Calculated properties

orthorhombic Pd$_4$Ni$_2$Sn$_3$ (space group Amm2) by MACE-MPA-0 (machine-learned potential) → compression modulus 134 GPa
trigonal WTaSe$_2$Te$_2$ (space group P3m1) by rev-vdW-DF2 → near-Fermi-level density of states (DOS, window half-width ≈ 0.4 eV) 0.435 states/eV per atom